Computed values

crystal; space group; system; functional; volume [Å³ per atom]
L12 Cu₃Al; Pm3̄m; 3 GPa; HSE06; 12.2